Simulation summary

Formula & Case & Method & Remark & Core-level C 1s binding-energy shift (relative to C bonded to 2 H, O and C in gaseous Si(OEt)4) [eV] \\
\hline
amorphous SiO$_2$ with a surface OH density of 4.1 nm⁻² & C atom (in C4H11O3Si; bonded to 2 H, O and C; one of 2 alike) of the adsorbed product of the step O-Si(OEt)3* + H2O → O-Si(OH)(OEt)2* + EtOH (earlier: Si(OEt)4 binds at O-H and loses OEt as EtOH), adsorption density 0.69 nm⁻² & HSE06 ΔSCF on r2SCAN+rVV10 geometries & not checked against measurements; one small patch, and a learned potential made the glass; the surface is metastable, as it has a lower form; the product may have lower forms & 0.15 \\